Calculated properties

According to a mean-field microkinetic model on r²SCAN+rVV10//rev-vdW-DF2 (worse than guessing on published processes), TiSi2 thermal ALD using TiI4 as the first precursor and Si3H8 as the second, on the Si/Ti-terminated C54-TiSi2(131) substrate (a < b < c) (doses: 10 Pa for 2 s then 100 Pa for 10 s, with 5 s purges) (remark: this model missed its lab check; some by-products' volatility is assumed; self-limited growth) has a net areal density of Si atoms added per cycle at 400 °C of 2.5 atoms/nm² and a net areal density of Ti atoms added per cycle at 400 °C of 1.3 atoms/nm².